First-principles data

hexagonal ZrAl (11-20) surface in P-6m2, hexagonal, slab thickness = 9.2 Å; r²SCAN; WF 3.07 eV